compound  symmetry  system  functional  result
B2 TiCo  No. 221  neutral v<sub>Co</sub> center, Co-rich  DFT-r2SCAN  unrelaxed formation energy 2.20 eV; change of net moment -3.2 μB
RbHg<sub>2</sub> (001) surface  No. 74  Rb-terminated, with 2 Hg beneath  DFT-r2SCAN  tensile surface stress averaged over directions 0.4 N/m